DFT results

Task: estimate the r2SCAN+rVV10 result for the band of the C-H stretch of CH3 bonded to N (mixed with the symmetric C-H stretch of CH3 bonded to N; the lower in wavenumber of 2 such; one mode per cell) at the reacting site after the step Hf-O-H* + Zr(NMe2)4 → Hf-O-Zr(NMe2)3* + HNMe2 (earlier: HfCl4 binds at O-H and loses Cl as HCl, then H2O replaces the grafted group's Cl with OH, releasing HCl (three times)) on hydroxylated (101) face of α-cristobalite SiO2 with 4.9 OH nm⁻² present as single silanols (1.6 nm² cell) (remark: the product may have lower forms).
Answer: mean bond distance of the stretching bonds 1.102 Å and Cartesian spring constant between the bonded atoms along the internuclear axis 27.1 eV/Å²

Task: estimate the hybrid DFT (HSE06) result for zirconium incorporated on the hafnium sublattice complexed with indium incorporated on the hafnium sublattice in monoclinic HfO2 (P2_1/c, #14) (charge +1, spin 1, about C1 symmetry, nucleus: O with 1 Zr at 2.04 Å and 2 Hf at 2.08 to 2.16 Å, 2.67 Å from the atom with the most spin).
Answer: ¹⁷O HFC principal value Aii (lowest in magnitude) 0.33 MHz, principal component of A(¹⁷O) with the second-largest magnitude 0.60 MHz, largest-magnitude principal value of the ¹⁷O hyperfine tensor -20.2 MHz and core spin-polarisation contribution to A_iso(¹⁷O) 5.80 MHz